Within r²SCAN+D3(BJ), Ta3NbSe8 (R3m) is found to have a density of 7.929 g/cm³, a mean distance to the nearest neighbour of 2.586 Å, a lattice constant a of 6.908 Å, a lattice constant c of 19.27 Å, a mean distance from Ta to its 6 nearest neighbours of 2.593 Å and a mean distance from Nb to its 6 nearest neighbours of 2.600 Å.